First-principles data

formula  case  method  remark  core-level Zn 2p3/2 binding energy (from the vacuum level of the adsorbate-free surface, calibrated to one measured line) [eV]
fluorinated wurtzite ZnO(10-10) with 11.9 F per nm²  surface Zn atom (bonded to 2 F and O, and to 2 F of the adsorbate; 2.6 Å below the adsorbate-free surface's top heavy atom) beside reacted MoF6 (split into F5MoO (with O from the slab, on Zn) and F (on Zn)), adsorbed at a surface density of 0.75 × 10¹⁴ per cm²  HSE06 ΔSCF on r²SCAN+rVV10 geometries  its lab check passed, but had no case like this; the surface is metastable, as it has a lower form; its calibration, in a metal, may not carry over; other products may be lower  1029.20